Simulation summary

crystal, symmetry, system, method, remark, work function [eV]
RuRhGa2 intermetallic, "Fm-3m, #225", "(110) slab, 6.3 Å film", DFT-PBEsol, -, 4.82
Ru2P (diruthenium phosphide), "Fm-3m, #225", "(111) slab, 6.3 Å film", DFT-PBEsol, -, 4.74
PTaC2, "P3m1, #156", "two-dimensional (2D) nanosheet, 1 layer", PBE+D3(BJ), doubtful, 5.80
α′-CoFe(110) surface, -, 7.9 Å film, DFT-PBEsol, -, 5.00
WMo2, I4/mmm, "(001) surface, 14.1 Å film", DFT-PBEsol, -, 3.98
ZrNi, -, "(010) film, about 15 Å thick", DFT-PBEsol, -, 3.65
TiTaSi2 (titanium tantalum silicide), "Immm, #71", "(100) slab, 3.6 Å film", PW91, -, 3.70
CuAl3 intermetallic, "C2/m, #12", "(010) slab, 7.0 Å film", DFT (r2SCAN), -, 4.27
Mo2NiB2 (molybdenum nickel boride), "Immm, #71", "(010) slab, 4.5 Å film", DFT-PBE, -, 4.98
NiAg2Al3 intermetallic, "P4/mmm, #123", "(110) slab, 6.3 Å film", DFT (r2SCAN), -, 4.57
FeCo2Pt3 intermetallic, "P4/mmm, #123", "(110) slab, 5.6 Å film", DFT-PBEsol, -, 5.19
Ta2NbGe6 (tantalum niobium germanide), -, "(001)-oriented film, about 14 Å thick ({0001} on the underlying hexagonal axes), with Hf for the outermost Ta", DFT-PBE, -, 3.84